{"compound": "InGaZnO₄ in a low-density amorphous state at 5.53 g/cm³", "system": "O atom (neighbours Zn at 1.98 Å (which has 5 O), Zn at 1.99 Å (4 O), Zn at 2.04 Å (4 O), In at 2.05 Å (5 O)), defect-free, quenched sample 8, 1 eV broadening, energy scale calibrated to ZnO's measured peak", "method": "r2SCAN with a full core hole", "remark": "not checked against measurements; a learned potential made the glass", "O K-edge absorption cross section at the 1st of 4 peaks [Mb]": 0.94, "X-ray absorption cross-section σ at the 2nd of 4 O K-edge peaks [Mb]": 0.89, "O K-edge absorption cross section at the 3rd of 4 peaks [Mb]": 1.07, "cross section at the 4th of 4 maxima in the O K-edge XANES [Mb]": 0.36}